First-principles data

With HSE06 hybrid DFT, we obtain for neutral antisite niobium on the germanium sublattice in CrSi2-type niobium digermanide (27-atom supercell) an average DOS within approximately ±0.4 eV of the Fermi level of 0.301 states/eV per atom.